First-principles data

At the TPSS level, AlB₂N₃ (space group #63) (remark: doubtful) shows a hole effective mass m_h* harmonically averaged over directions of 1.000 m_e.